First-principles data

crystal	symmetry	case	functional	remark	result	lab value
antifluorite Rb2O (110)	Fm-3m, No. 225	film thickness 14.2 Å	r²SCAN+SOC	-	calculated band gap 1.2 eV	-
Mg2In3	R-3m, No. 166	neutral In-on-Mg antisite (In_Mg), In-rich environment, 35 atoms per supercell	PBEsol	doubtful: it relaxed to a cell whose proportions differ from the given one's by over 8%	defect formation energy 0.0 eV	-
Hf3Sn2S7Se3	P3m1, No. 156	Sb at the Se position (Sb_Se) (site 3 of 3), substituted fraction x = 1/9	TASK	-	calculated gap between filled and empty levels 0.000 eV	-
Sc4Ag2CuAl	R-3m, No. 166	Au at the Ag position (Au_Ag), substituted fraction x = 1/8	r²SCAN	-	lattice constant a 4.767 Å; lattice constant c 23.30 Å; mean distance from the doped site to its 14 nearest neighbours 3.106 Å; change in volume per atom -0.182 %	-
Mg2CdZnO4	Pm	neutral O vacancy (site 6 of 8), 64-atom cell, from the pure elements	LDA	doubtful: it includes the strain energy of another functional's geometry	defect formation energy 5.0 eV	-
Ni4AgAl5	P4/mmm	-	HSE06	-	density of states within about 0.4 eV of the Fermi level 0.258 states/eV per atom	-
B2 ScAu	-	Y at the Sc position (Y_Sc), substituted fraction x = 1/16	r²SCAN-L	-	density of states within about 0.4 eV of the Fermi level 0.809 states/eV per atom	-
CaMnF6	P312	neutral Ar interstitial, 24-atom cell	BEEF-vdW	-	net spin moment of the cell 9.001 μB; largest spin moment on one atom 2.725 μB	-
Sr2PtSn6 (0001)	P-3m1, No. 164	film thickness 18.0 Å	LDA	doubtful: the cells may differ in a second way, such as a distortion that only some of them made, so their differences needn't come from the stated change	density of states within about 0.2 eV of the Fermi level 0.602 states/eV per atom	-
Rb2MgFeH6 (11-20)	P-3m1, No. 164	film thickness 6.0 Å	r²SCAN	-	surface energy 0.3 J/m²	-
Ba4Ir2O9	P-3m1, No. 164	-	r²SCAN	-	volume 16 Å³ per atom	-
diamond (C)	-	Br on a lattice site (Br_C), substituted fraction x = 1/54	HSE06	-	calculated widest gap near the Fermi level 2.563 eV; calculated gap between filled and empty levels 0.000 eV	undoped C (diamond, Fd-3m): band gap = 5.33 eV
Mn2Co4ZnIn	P4/mmm, No. 123	-	MACE-MPA-0 (machine-learned potential)	-	volume 13 Å³ per atom	-
HfSn3S7Se	Cm	-	r²SCAN+D3(BJ)	-	lattice constant a 24.75 Å; lattice constant b 3.666 Å; lattice constant c 6.391 Å	-
Zr4InTe8	R-3m, No. 166	-	LDA	-	density of states within about 0.4 eV of the Fermi level 0.425 states/eV per atom	-
Na3WO3F3	R3	neutral Na vacancy (site 2 of 3), 30-atom cell	v2-sregTM	-	calculated widest gap near the Fermi level 4.400 eV; calculated gap between filled and empty levels 0.000 eV	-